LAK on r2SCAN geometries gives an H atom (of a hydroxyl; nearest O at 0.984 and 1.82 Å; its O has Zn at 1.96 Å (which has 4 O), Zn at 2.06 Å (4 O), In at 2.22 Å (6 O)) at interstitial H (charge +1; as a hydroxyl; nearest metals Zn at 2.4 Å, Zn at 2.4 Å, In at 2.7 Å, In at 2.9 Å and Ga at 3.0 Å) in amorphous oxide with a metal composition of In:Ga:Zn = 3:1:1 (remark: such values missed their lab check, which had only other elements; a learned potential made the glass) a ²H QCC (C_Q) of 0.234 MHz and an electric field gradient asymmetry parameter of 0.06.
r²SCAN gives an In atom (bonded to 6 O; 3.15 Å from the defect) at interstitial H (charge +1; as a hydroxyl; nearest metals In at 2.4 Å, In at 2.4 Å, In at 2.8 Å, In at 2.9 Å and In at 2.9 Å) in amorphous InGaO_x (In/Ga = 3/1) (remark: such values missed their lab check, which had only other elements; a learned potential made the glass) a ¹¹⁵In NQCC (C_Q) of -281 MHz and an electric field gradient asymmetry parameter of 0.89.
rev-vdW-DF2//r2SCAN+rVV10 gives SiHMe3 adsorbed on bare monoclinic HfO2(001) (non-dissociative adsorption, θ = 0.95 nm⁻²) (remark: not checked against measurements; the surface is metastable, as it has a lower form; at best metastable, as a reacted form is lower in r2SCAN+rVV10) an adsorption energy, negative when adsorption is favourable of -0.84 eV.
r2SCAN-D4//ωB97X-D3(BJ) predicts that the post-reaction complex of the ligand exchange RhCl(PF₃)₂ + Al(C₂H₅)₃ → Rh(C₂H₅)(PF₃)₂ + Al(C₂H₅)₂Cl in the gas phase (spin singlet) (remark: not checked against measurements) has a H(298 K) − ΣH(free reactants, 298 K) of -204.2 kJ mol⁻¹.
r2SCAN on PBEsol geometries predicts that randomly placed Ta atoms on Mo sites in Mo [Im-3m] (12.0 per 100 lattice sites) has a rough proportion of the projected density of states (PDOS) at the Fermi energy due to molybdenum of 89 % and a rough proportion of the projected density of states (PDOS) at the Fermi energy due to tantalum of 11 %.
PBEsol gives the band of the antisymmetric Mo-Cl stretch of Cl bonded to Mo (the lower in wavenumber of 2 such; one mode per cell) at the reacting site after the step O-MoCl4* + SiH4 → O-MoHCl3* + SiH3Cl (earlier: MoCl5 binds at O-H and loses Cl as HCl) on (101) surface of α-cristobalite SiO₂ with 4.9 Q³ silanols/nm² (supercell cross-section 1.6 nm²) (remark: the product may have lower forms) a mean length of the bonds involved in the stretch of 2.305 Å.
HSE06 ΔSCF predicts that an N atom (bonded to 2 Si at 1.72 Å and 1 Ga at 1.90 Å; 2.8 Å from the defect's centre; 1.2 Å into the amorphous Si3N4 from the interface at the metal face (0001) of Al0.25Ga0.75N) at an N dangling bond (backed by two Si and one Ga) (charge 0; spin moment 1 μB; 1.3 Å into the amorphous Si3N4 from the interface at the metal face (0001) of Al0.25Ga0.75N) in a stack of Al₀.₂₅Ga₀.₇₅N capped with Si₃N₄ on its polar surfaces (remark: atoms' shifts narrowly missed their lab check; one small model of the interface; the mean of any spin-split line; the carrier is trapped on other atoms nearby) has a N 1s chemical shift relative to the same atom in the absence of the defect of -0.03 eV.
HISS gives a Nᵢ center in corundum (alumina) (μ_tot(q = 0) = 1 μB, μ_tot(q = -1) = 0 μB, q = -1 in a metastable atomic configuration) (remark: such barriers missed their lab check, and real ones can be far lower) a ΔEb for electron capture, q = 0 (classical, from potential energy curves along the configuration coordinate) of 1.53 eV, a Marcus-theory energy barrier to electron capture, initial charge 0 of 1.45 eV and an Eb (Marcus), hole capture, q = -1 of 1.12 eV.